Calculated properties

* H₆HfK₂ (No. 189): DFT (LDA) E_form -0.60 eV per atom
* Al₃Fe₆InSi₆ (No. 1): SevenNet-0 (machine-learned potential) E_form -0.44 eV per atom
* Ge₂HfO₈Sn (No. 65): DFT-r2SCAN E_form -2.24 eV per atom
* As₂SSc₆Se₃ (No. 5): AM05 (remark: doubtful: it includes the strain energy of another functional's geometry) E_form -1.62 eV per atom
* CoHf₃Rh₂ (No. 123): MS-B86bl (remark: doubtful: it includes the strain energy of another functional's geometry) E_form -0.70 eV per atom
* BaAu2VSe4 (I222): DFT-r2SCAN E_form -0.90 eV per atom
* Br₂ClCs₃ (No. 164): DFT-PBEsol E_form -1.94 eV per atom
* Ba₂GaInO₅ (No. 46): PBEsol+D3(BJ) (remark: doubtful: it includes the strain energy of another functional's geometry) E_form -2.43 eV per atom
* AlB2-type B₂Y (No. 191): PET-MAD-S 1.6 (machine-learned potential) E_form -0.66 eV per atom
* As₄Ga₃In₂Sb (No. 119): DFT-r2SCAN E_form -0.34 eV per atom
* AlCa₃Ir₆Nb₃Zn₂ (No. 22): PBEsol+SOC E_form -0.41 eV per atom
* CdSe₈Zn₃ (No. 148): MACE-MPA-0 (machine-learned potential) E_form -0.34 eV per atom
* CaCu2O2 (I41/amd): DFT-HSE06 E_form -1.48 eV per atom
* Fe₂HfMg₄Rh₈Zr (No. 139): DFT-PBEsol E_form -0.53 eV per atom
* KSbZn (No. 194): GAM (remark: doubtful: it includes the strain energy of another functional's geometry) E_form -0.22 eV per atom
* In2AlGaSe4 (P1): WC (remark: doubtful: it includes the strain energy of another functional's geometry) E_form -0.58 eV per atom
* Sc2NiAs (Amm2): DFT-r2SCAN E_form -1.02 eV per atom
* Zr5Ru (P4/mmm): DFT (LDA) (remark: doubtful: it includes the strain energy of another functional's geometry) E_form -0.18 eV per atom
* Zr2InAl (I-4m2): DFT-HSE06 (remark: doubtful: it includes the strain energy of another functional's geometry) E_form -0.41 eV per atom
* Ba3LaO4 (Pmn21): DFT-PBEsol E_form -2.63 eV per atom
* BiO₄S₈Sc₇ (No. 107): r2SCAN+D3(BJ) E_form -2.45 eV per atom
* BaScCuTe3 (P21/m): r2SCAN+D3(BJ)-ATM+SOC (remark: doubtful: it includes the strain energy of another functional's geometry) E_form -1.35 eV per atom
* Al₁₆Rh₇Ti₆ (No. 225): MACE-MPA-0 (machine-learned potential) E_form -0.75 eV per atom
* BaSe₃Sr₃Te (No. 71): DFT-PBEsol E_form -1.94 eV per atom